Calculated properties

Formula & Space group & System & Method & Remark & Result \\
\hline
orthorhombic Bi$_{2}$Al$_{4}$O$_{9}$ & Pbam, No. 55 & (001) in-plane biaxial strain of -1.5% & PBEsol & - & distance from oxygen to the furthest atom in its first coordination sphere 2.170 Å; lattice strain perpendicular to the (001) planes 0.860 % \\
La2NiSnO6 & P21/c & +0.5% biaxial strain in the (001) plane & PBE & - & distance from oxygen to the furthest atom in its first coordination sphere 2.136 Å; lattice strain perpendicular to the (001) planes -0.494 % \\
ZrTi3O8 & P2/m & -1% biaxial strain in the (010) plane & r2SCAN & - & distance from oxygen to the furthest atom in its first coordination sphere 2.100 Å; lattice strain perpendicular to the (010) planes 0.704 % \\
monoclinic SnSiO$_{4}$ & P2$_{1}$, No. 4 & +3% [010] uniaxial strain & PBE & - & distance from oxygen to the furthest atom in its first coordination sphere 1.991 Å \\
Ga3AlO6 & Cm & +0.5% biaxial strain in the (100) plane & PBE & - & distance from oxygen to the furthest atom in its first coordination sphere 2.107 Å; lattice strain perpendicular to the (100) planes -0.567 % \\
orthorhombic HfNbTi$_{2}$O$_{8}$ & Pmmm, No. 47 & (001) in-plane biaxial strain of +2% & r2SCAN & - & distance from oxygen to the furthest atom in its first coordination sphere 2.119 Å; lattice strain perpendicular to the (001) planes -0.931 % \\
BaTiO3 & Amm2 & - & PBE & - & distance from oxygen to the furthest atom in its first coordination sphere 2.005 Å \\
Cu3In2AlO6 & C2/m & at 6 GPa & PBE & doubtful: the result may have an error that comes from the set-up or the analysis & distance from oxygen to the furthest atom in its first coordination sphere 2.173 Å \\
tetragonal CsRbOs$_{4}$O$_{12}$ & I-4m2, No. 119 & (001) in-plane biaxial strain of -3% & PBEsol & doubtful: the cells may differ in a second way, such as a distortion that only some of them made, so their differences needn't come from the stated change & distance from oxygen to the furthest atom in its first coordination sphere 1.919 Å \\
orthorhombic Hf$_{3}$GeO$_{8}$ & Cmmm, No. 65 & - & r2SCAN & - & distance from oxygen to the furthest atom in its first coordination sphere 2.540 Å \\
TiSO5 & Pnma & -1% uniaxial strain along [010] & PBEsol & - & distance from oxygen to the furthest atom in its first coordination sphere 1.785 Å; mean ε$_{trans}$ 0.263 % \\
monoclinic MnVO$_{2}$S$_{2}$ & Pm, No. 6 & under 4 GPa pressure & PBEsol & - & distance from oxygen to the furthest atom in its first coordination sphere 1.926 Å; volume change -4.453 % \\
beta-Li$_{2}$BeSiO$_{4}$ & - & +1.5% [010] uniaxial strain & PBEsol & - & distance from oxygen to the furthest atom in its first coordination sphere 1.668 Å; mean ε$_{trans}$ -0.377 % \\
monoclinic HfVO$_{4}$ & P2$_{1}$/c, No. 14 & -1.6% [010] uniaxial strain & PBEsol & - & distance from oxygen to the furthest atom in its first coordination sphere 2.097 Å; mean ε$_{trans}$ 0.639 % \\
orthorhombic IrMoO$_{4}$ & Cmmm, No. 65 & under 5 GPa pressure & PBE & not the ground state & distance from oxygen to the furthest atom in its first coordination sphere 2.019 Å; volume change -1.904 % \\
orthorhombic Pb$_{2}$HfTiO$_{6}$ & Pmm2, No. 25 & (001) in-plane biaxial strain of +0.5% & PBEsol & - & distance from oxygen to the furthest atom in its first coordination sphere 2.211 Å; lattice strain perpendicular to the (001) planes -0.622 % \\
wolframite-type ScTaO$_{4}$ & - & (100) in-plane biaxial strain of +1.6% & PBEsol & - & distance from oxygen to the furthest atom in its first coordination sphere 2.164 Å; lattice strain perpendicular to the (100) planes -1.789 % \\
GaVO4 & Cmmm & at 15 GPa & PBEsol & - & distance from oxygen to the furthest atom in its first coordination sphere 1.969 Å; volume change -6.208 % \\
monoclinic Bi$_{2}$TaSbO$_{8}$ & Cm, No. 8 & (010) in-plane biaxial strain of +1.5% & PBEsol & - & distance from oxygen to the furthest atom in its first coordination sphere 2.381 Å; lattice strain perpendicular to the (010) planes -0.396 % \\
monoclinic LaLuO$_{3}$ & P2$_{1}$/m, No. 11 & (001) in-plane biaxial strain of +2% & PBEsol & - & distance from oxygen to the furthest atom in its first coordination sphere 2.450 Å; lattice strain perpendicular to the (001) planes -2.402 % \\
monoclinic Sc$_{3}$AlO$_{6}$ & Cm, No. 8 & -0.8% [010] uniaxial strain & PBE & - & distance from oxygen to the furthest atom in its first coordination sphere 2.389 Å; mean ε$_{trans}$ 0.166 % \\
monoclinic Sr$_{2}$ZrRuO$_{6}$ & C2/m, No. 12 & +3% [100] uniaxial strain & PBE & - & distance from oxygen to the furthest atom in its first coordination sphere 2.115 Å; mean ε$_{trans}$ -0.871 % \\
alpha-V2O5 & Pmmn & -1.5% biaxial strain in the (100) plane & r2SCAN & - & distance from oxygen to the furthest atom in its first coordination sphere 2.002 Å; lattice strain perpendicular to the (100) planes 0.929 % \\
orthorhombic SrCaZr$_{2}$O$_{6}$ & Imm2, No. 44 & under 5 GPa pressure & LDA & - & distance from oxygen to the furthest atom in its first coordination sphere 2.294 Å; volume change -2.708 % \\
orthorhombic CuO & Cmce, No. 64 & (001) in-plane biaxial strain of +2.4% & r2SCAN+rVV10 & - & distance from oxygen to the furthest atom in its first coordination sphere 2.007 Å \\
orthorhombic SiO$_{2}$ & Fddd, No. 70 & +1.2% [001] uniaxial strain & PBEsol & - & distance from oxygen to the furthest atom in its first coordination sphere 1.628 Å; mean ε$_{trans}$ -0.483 % \\
orthorhombic SnGe$_{2}$SiO$_{8}$ & Cmm2, No. 35 & (001) in-plane biaxial strain of -2% & PBE & - & distance from oxygen to the furthest atom in its first coordination sphere 2.250 Å; lattice strain perpendicular to the (001) planes 1.350 % \\
double perovskite LiLa$_{2}$TaO$_{6}$ & - & (001) in-plane biaxial strain of +2% & PBEsol & - & distance from oxygen to the furthest atom in its first coordination sphere 2.457 Å; lattice strain perpendicular to the (001) planes -1.786 % \\
monoclinic TiVO$_{4}$ & P2$_{1}$/m, No. 11 & -2% [010] uniaxial strain & PBEsol & - & distance from oxygen to the furthest atom in its first coordination sphere 1.997 Å; mean ε$_{trans}$ 0.373 % \\
SnGe3O8 & Immm & +1.2% uniaxial strain along [010] & PBEsol & - & distance from oxygen to the furthest atom in its first coordination sphere 2.034 Å; mean ε$_{trans}$ -0.151 % \\
orthorhombic LiTiWO$_{5}$ & Amm2, No. 38 & - & PBEsol & - & distance from oxygen to the furthest atom in its first coordination sphere 2.128 Å \\
Zr3TiO8 & Amm2 & -1.5% uniaxial strain along [100] & PBE & - & distance from oxygen to the furthest atom in its first coordination sphere 2.100 Å; mean ε$_{trans}$ 0.610 % \\